{"compound": "intermetallic V₄W₄Mo₅", "space_group": "C2/m", "method": "r2SCAN meta-GGA", "CIE 1976 lightness": 80, "color coordinate a*": 1, "CIELAB yellow-blue coordinate b*": 1, "metric chroma C*_ab": 2}